DFT results

* TiVSi4 (P21/m): PBE electronic density of states near the Fermi level (within about 0.4 eV) 0.493 states/eV per atom
* B2 TiZn (Pm-3m): AM05 computed energy of the lowest unoccupied state relative to the highest occupied state 0.000 eV
* Ge3Sn2SiN8 (Pm): PBEsol (remark: doubtful) direction-averaged hole mass m_h (harmonic mean) 4.469 m_e
* SnGeO4 (Cmmm), (010) face, d_slab = 9.8 Å: HSE06@PBE EA 6.1 eV
* SrMn2P2 (P-3m1), (11-20) face, d_slab = 3.8 Å: PBEsol net magnetic moment μ 1.3 μ_B/atom
* Hf5ZrN6 (P-6m2), neutral Hf vacancy (site 3 of 3), 48-atom cell, from the pure elements: r²SCAN (remark: doubtful: it includes the strain energy of another functional's geometry) energy of formation 4.0 eV
* AlIn3Ga2P2Sb4 (C2): r²SCAN volume 29 Å³ per atom
* NbS2 (P63mc): PBE+D3(BJ) electronic density of states near the Fermi level (within about 0.2 eV) 0.558 states/eV per atom
* LaYO3 (lanthanum yttriate) (P3m1), neutral oxygen-site vacancy (3-fold site), 30-atom supercell, referenced to the pure elements: PBEsol energy of formation 6.5 eV
* TiNbAl6 (C2/m), neutral titanium antisite on the aluminum site (next to 8 Al, 3 Nb and 1 Ti), 24-atom supercell, referenced to the pure elements: PET-MAD-S 1.6 (machine-learned potential) energy of formation 0.9 eV
* AlB2 (P6/mmm): PBE electronic density of states near the Fermi level (within about 0.2 eV) 0.124 states/eV per atom
* AlIn3O6 (R3): PBE total (electronic + ionic) dielectric constant 14
* GeSi9C4 (Cm), gallium on the silicon site (site 4 of 9), 1 of 18 replaced: GFN1-xTB (tight binding) electronic density of states near the Fermi level (within about 0.4 eV) 0.145 states/eV per atom
* K2HN (R3m): PBE computed band gap 0.5 eV
* Li2TaNbO6 (R3), neutral niobium-site vacancy, 40-atom supercell, referenced to the pure elements: PET-OMat-S (machine-learned potential) energy of formation 16.4 eV
* Nb2CN (Imm2), (100) face, d_slab = 8.9 Å: PBEsol surface energy per unit area 3.0 J m⁻²